tetragonal TiNb<sub>7</sub> in I4/mmm; LDA; formation energy per atom 0.0 eV/atom
monoclinic MnPt<sub>11</sub>Ge<sub>24</sub> in P2/m, manganese dissolved at low concentration; PBEsol; impurity solution enthalpy 0.31 eV; dissolution energy per dopant atom at saturation 0.69 eV; volume change per dopant atom -3.2 Å^3; binding energy of the impurity-vacancy pair -0.34 eV